DFT results

Formula & Space group & Theory & Volume [Å³ per atom] \\
\hline
BaCa$_{2}$CuF$_{8}$ & P$\bar{1}$ & r2SCAN+U & 14.9 \\
Pd4Bi & Imma & r²SCAN & 17.0 \\
KTlCo2Cl6 & C2/c & r2SCAN+U+rVV10 & 28.4 \\
ScPuO4 & R-3m & r2SCAN+U & 11.7 \\